BiO4Os [No. 13] was studied in DFT-r2SCAN, where its formation energy equals -1.17 eV atom⁻¹. Cl6CuK2Na [No. 14] was studied in r²SCAN+rVV10, where its formation energy equals -1.59 eV atom⁻¹. When SnSe2 (P-3m1) is measured, the formation enthalpy is -124.7 kJ/mol (298 K). Within DFT-PBE, SnSe2 [Fd-3m] is found to have a formation energy of -0.33 eV atom⁻¹. Within r²SCAN+rVV10, AgCs3I4 [No. 114] is found to have a formation energy of -1.38 eV atom⁻¹. Within DFT-r2SCAN, BeHPO4·5H2O [No. 1] is found to have a formation energy of -1.43 eV atom⁻¹. Within r²SCAN+rVV10, AgBa2NaP2 [No. 187] is found to have a formation energy of -0.89 eV atom⁻¹. Within r²SCAN+rVV10, Tl4BaTe3 [I4/mcm] is found to have a formation energy of -0.77 eV atom⁻¹. Na2O4SrTi [No. 121] was studied in r²SCANh, where its formation energy equals -2.72 eV atom⁻¹. Within r²SCAN+rVV10, HOSeY [No. 11] (spin-paired calculation) is found to have a formation energy of -2.21 eV atom⁻¹. K2O6TaW [No. 139] was studied in DFT-r2SCAN, where its formation energy equals -2.62 eV atom⁻¹. B2SnZr [No. 156] was studied in DFT-r2SCAN, where its formation energy equals -0.59 eV atom⁻¹. Within DFT-r2SCAN, AuPdSn8 [No. 21] is found to have a formation energy of -0.06 eV atom⁻¹. Mn2Nb(CN)8 [P422] was studied in DFT-r2SCAN, where its formation energy equals 0.15 eV atom⁻¹. Li2MgSe4Sn [No. 82] was studied in HSEsol, where its formation energy equals -1.06 eV atom⁻¹. Within DFT-r2SCAN, Br3S4Si2Ti [No. 74] is found to have a formation energy of -1.01 eV atom⁻¹. AuGdInPd [No. 216] was studied in DFT-r2SCAN, where its formation energy equals -0.76 eV atom⁻¹. Within DFT-PBE, BBrN2Sr2 [No. 166] is found to have a formation energy of -1.40 eV atom⁻¹. barium dysprosium niobate [No. 225] was studied in r²SCANh, where its formation energy equals -3.42 eV atom⁻¹. Within DFT-r2SCAN, CuNi4Zn3 [No. 123] is found to have a formation energy of -0.18 eV atom⁻¹. Within DFT-r2SCAN, Ir3Sc2Si5 [No. 15] is found to have a formation energy of -0.93 eV atom⁻¹. Within DFT-PBE, silicon nitride imide [No. 36] is found to have a formation energy of -0.92 eV atom⁻¹. Within DFT-r2SCAN, LuMnNi4 [No. 216] is found to have a formation energy of -0.36 eV atom⁻¹. Within DFT-r2SCAN, As2BTi6 [No. 189] is found to have a formation energy of -0.88 eV atom⁻¹. Within DFT-r2SCAN, N6TaU2W [No. 2] is found to have a formation energy of -1.29 eV atom⁻¹.